{"compound": "hexagonal ordered MnSb0.75As0.25", "space_group": "P6_3/mmc, hexagonal", "method": "r2SCAN", "net moment [μB/atom]": 1.9}
{"compound": "FeZrOF5", "space_group": "Imma", "method": "PBE", "largest atomic moment [μB]": 3.31, "magnetisation [T]": 0.00, "lead of parallel spins over the best other order [meV per magnetic atom]": -529}
{"compound": "tetragonal manganese(II) metaphosphate", "space_group": "I4_122, tetragonal", "method": "PBE", "largest atomic moment [μB]": 4.00, "magnetisation [T]": 0.00, "lead of parallel spins over the best other order [meV per magnetic atom]": -3}
{"compound": "hexagonal thorium oxyfluoride", "space_group": "P6_3/mmc, hexagonal", "method": "HSE06", "energy of formation [eV/atom]": -4.2, "measured": "ThOF2 (phase not stated): formation enthalpy -1669 kJ/mol, or -4.325 eV/atom (298 K)"}
{"compound": "rhombohedral TlSmTe2", "space_group": "R-3m, rhombohedral", "method": "r²SCAN+rVV10", "density [g/cm³]": 7.22, "energy above competing phases [meV/atom]": -41, "measured": "density 7.08 g/cm³ (α-NaFeO2 type, X-ray density)"}
{"compound": "Cs4Ni3O7", "space_group": "C2", "method": "r²SCAN+U", "remark": "the magnetic order is undecided", "largest atomic moment [μB]": 0.82, "magnetisation [T]": 0.08, "lead of parallel spins over the best other order [meV per magnetic atom]": 0.1}
{"compound": "tetragonal LiAlSiS4", "space_group": "I-4, tetragonal", "method": "HSEsol", "computed band gap [eV]": 4.1}
{"compound": "tetragonal YNi2Ge2", "space_group": "I4/mmm, tetragonal", "system": "compare: unasked", "method": "PBEsol", "volume in PBEsol [Å³ per atom]": 15.62, "formation energy in PBEsol [eV per atom]": -0.759}
{"compound": "cubic BaVO3", "method": "r2SCAN", "largest atomic moment [μB]": 0.87, "magnetisation [T]": 0.19}
{"compound": "Gd(SeO3)F", "space_group": "P21/m", "method": "r2SCAN", "volume [Å³/atom]": 17}
{"compound": "monoclinic Y4Mg3Co2", "space_group": "P2/m, monoclinic", "method": "r2SCAN", "density [g/cm³]": 4.15, "cohesive energy [eV/atom]": 3.55, "states at Fermi level [per eV per atom]": 0.73}
{"compound": "orthorhombic sodium perchlorate", "space_group": "C222_1, orthorhombic", "method": "PBE", "density [g/cm³]": 2.20, "cohesive energy [eV/atom]": 3.04, "measured": "NaClO4 (Cmcm): density 2.52 g/cm³ (298 K), cohesive energy 2.818 eV per atom"}